Computed values

gas-phase reaction Ru(acac)3 + NH3 → Ru(NH2)(acac)2 + Hacac, acac: acetylacetonato by ωB97M(2)//PBE0-D3(BJ) (remark: not checked against measurements) → molar enthalpy of reaction, Δ_rH_m, at 298 K 141.2 kJ/mol
gas-phase reaction AlI3 + H2O → AlI2(OH) + HI by PBE0-D3(BJ) (remark: not checked against measurements; the saddle lies below the separated products; the reactants first form a complex; the barrier from the reactants' complex may be much higher) → single-step enthalpy of the transition state relative to separated reactants at 298 K -6.4 kJ/mol, ΔS^‡ of the elementary step at 298 K and 1 bar, vs. separated reactants -129 J/(mol K)
atomic H adsorbed on bare diamond(100), with symmetric dimers (2×1), 0.99 adsorbates per nm² by r2SCAN+rVV10 (remark: this method missed its lab check) → ΔE<sub>ads</sub> (negative means binding) -4.24 eV, adsorption energy relative to ½ H<sub>2</sub> -1.91 eV
the reaction CH3C(CH2)NH2* → CH3C(CH)NH2* + H* on Rh(111) by optB88-vdW//rev-vdW-DF2 (remark: the same calculation in rev-vdW-DF2 missed its lab check) → activation energy from the adsorbed reactant 0.48 eV, energy of the activated complex relative to the reactant in the gas phase -1.38 eV